Computed values

rhombohedral Zn2SSe (space group R3m), neutral Se_S defect (site 2 of 2), vs. pure elements, 32 atoms/cell by DFT-PBEsol → E_form 0.3 eV
tetragonal Al3BN4 (space group P-42m), neutral Al_i defect, 32-atom simulation cell, +2.4% equibiaxial strain parallel to (001) by DFT-r2SCAN → calculated largest eigenvalue gap in the neighborhood of the Fermi level 1.741 eV, calculated occupied-unoccupied gap 0.000 eV
monoclinic IrPd3 (space group P21/m) by MACE-MPA-0 (machine-learned potential) → lowest zone-center optical phonon frequency (negative if imaginary) 90.93 cm-1
HfSnS4 (space group C2/m) by PBE+D3(BJ) → atomic volume 22 Å³/atom
cubic CoFe (space group Pm-3m) by DFT-PBEsol → E_f 0.0 eV atom⁻¹
orthorhombic PtAgCu2 (space group Pmm2), (110) surface plane, film thickness 8.8 Å by DFT-r2SCAN → work function φ 4.9 eV
ScH2Cl (space group P6/mmm), (11-20) surface, 5.4 Å film by DFT (LDA) → E_surf 0.9 J m-2
BaSnPCl (space group R3m), sheet, 1 layer by DFT (LDA) → calculated minimum direct energy gap 1.201 eV
NaNO2 (space group Imm2), (010) surface, 13.5 Å film by DFT-r2SCAN → ionization energy 6.6 eV
monoclinic MgInAl10 (space group C2/m) by DFT (LDA) (remark: doubtful: it includes the strain energy of another functional's geometry) → ΔE_mix vs. P2/m InAl5 and P2/m MgAl5 -10.55 meV/atom
orthorhombic hafnium silicate (space group Cmmm), (010) surface plane, film thickness 13.0 Å by HSE06@PBE → electron affinity 5.1 eV
monoclinic NbSnS4 (space group P2/m), two-dimensional crystal, 2-layer by PBE+D3(BJ) → work function φ 5.7 eV
monoclinic K6Cl5Br (space group P2/m), (110) surface plane, film thickness 11.8 Å by PBE+D3 → ionization energy 5.2 eV
tetragonal RbMnSb (space group P4/nmm), neutral v_Rb defect, (001) biaxial strain ε = -1.5% (indexed on the ordered crystal's axes), 24 atoms per cell by DFT-PBE (remark: doubtful) → total spin magnetic moment of the cell 0.002 μB, largest atomic spin magnetic moment 4.079 μB
orthorhombic YSc2AlN4 (space group Pmmm), S_N defect (next to 2 Al and 4 Sc), 1 of 16 replaced by DFT (LDA) → lattice parameter a 3.159 Å, lattice constant b 4.579 Å, unit-cell edge length c 6.305 Å, mean distance between the dopant and its 6 nearest neighbours 2.396 Å, relative change in mean atomic volume 2.843 %
monoclinic BeHgZn2Te4 (space group Pm), neutral v_Be defect, supercell of 32 atoms by DFT-PBEsol → mean radial shift ⟨Δr⟩ of the defect's first neighbours (negative if inward) -0.021 Å, greatest distance moved by any host atom 0.161 Å